## Fe3TeO6 in R3
DFT (r2SCAN) results
net moment: 0.45 μB/atom

## HfNb3C2N2 in P-6m2
DFT (r2SCAN) results
calculated band gap: 0.00 eV

## AlNbC2 in P63mc, on the lattice of GaNbC2
DFT-PBE results
remark: without LO-TO splitting
top optical phonon: 806 cm-1

## tetragonal NbScSr<sub>2</sub>O<sub>6</sub> in P4/mmm
DFT-PBEsol results
mean electron mass: 0.42 m_e

## beta-GaS in P63/mmc, -1.5% biaxial strain in the (0001) plane
PBE+D3 results
energy relative to the unstrained cell: 4.540 meV/atom
mean in-plane stress, positive in tension: -2.075 GPa

## CoRh in P3m1
r²SCAN+rVV10 results
calculated band gap: 0.00 eV

## W2Co6P3 in Pmmn
DFT-PBE results
net moment: 0.15 μB/atom

## monoclinic Hf<sub>2</sub>CN in C2, (001)-plane biaxial strain: +2.25%, cell clamped out of plane
DFT (LDA) results
calculated band gap: 0.00 eV

## orthorhombic CoMgO<sub>2</sub> in Pmn2<sub>1</sub>, (010)-plane biaxial strain: +2%, cell clamped out of plane
DFT-PBEsol results
calculated band gap: 0.00 eV

## monoclinic Ge<sub>3</sub>Si<sub>3</sub>N<sub>8</sub> in Pm
DFT-PBEsol results
hole mass (harmonic mean over directions): 1.205 m_e

## Co4Zr3Ge6 in I4/mmm
DFT-PBE results
lattice constant a: 3.816 Å
lattice constant c: 27.98 Å

## hexagonal VMoP<sub>2</sub>F<sub>2</sub> in P-6m2
DFT (LDA) results
remark: doubtful
volume: 13.2 Å³/atom